First-principles data

When the reaction Si-H* + Ni(iPr-amd)2 → Si-Ni(iPr-amd)* + HiPr-amd (ligand exchange on a hydrogen-ended surface; iPr-amd = N,N'-diisopropylacetamidinato) on Si(100)-(2×1), with one H on each dimer atom (1.18 nm² cell) is calculated with r2SCAN+rVV10 (remark: crowded by its periodic images), the R(H-N) in the transition-state geometry, new bond is 1.69 angstrom, the R(Ni-Si) in the transition-state geometry, new bond is 2.80 angstrom, the R(Si-H) in the transition-state geometry, bond broken is 1.63 angstrom, the transition-state interatomic distance of the Ni–N bond broken in the reaction, smaller of two values is 1.96 angstrom, the transition-state interatomic distance of the Ni–N bond broken in the reaction, larger of two values is 2.89 angstrom and the lower bound on the TS imaginary frequency is 460 1/cm.